Computed values

## O vacancy near the interface of monoclinic HfO₂ with its (001) face on amorphous SiO₂, site bonded to 2 Hf atoms, 0.8 Å on the monoclinic HfO₂ side of interface 2
HSE06 results
remark: one site in one model; this method missed its lab check
vertical -1→0 transition level above the VBM of monoclinic HfO₂: 4.30 eV
reorganisation energy released in charge state 0 after vertical charge transition from -1: 1.12 eV
total mass-weighted displacement, 0/-1: 4.2 amu^½ Å